Crystal; Symmetry; Functional; Result
AuAlSeS; P2; PBEsol; compression modulus 73 GPa
B3PAsSb; Cm; PET-OMAD-S (machine-learned potential); "arithmetic mean of the Voigt and Reuss shear moduli 98.13 GPa; Hill Young's modulus E_H 236.8 GPa; isotropic Poisson ratio (VRH) 0.207; hardness (Vickers, empirical estimate) 14.82 GPa; polycrystalline longitudinal sound velocity 7.209 km/s; transverse acoustic velocity v_T in polycrystalline form 4.384 km/s"
ordered Zr0.5Ti0.25Hf0.25N; I4/mmm, no. 139; PBEsol; volume per atom 11.2 Å³ per atom
Rh2ZnGe; P4/mmm; MACE-MPA-0 (machine-learned potential); ΔE_f -0.50 eV per atom